Q: What does r2SCAN on HSE06 geometries give for La on Hf's site next to Zr on Hf's site in HfO2 in Pca21 (charge 0, spin 1/2, about C1 symmetry, nucleus: O with 1 O at 2.08 Å, 2 Hf at 2.09 to 2.10 Å and 1 La at 2.32 Å, with the most spin) (remark: a lower, rearranged state exists; the electron may be partly the host's own)?
A: The quadrupole coupling eQVzz/h of ¹⁷O is -8.00 MHz and the net spin on the atom (in its Voronoi cell) is 0.488 electrons.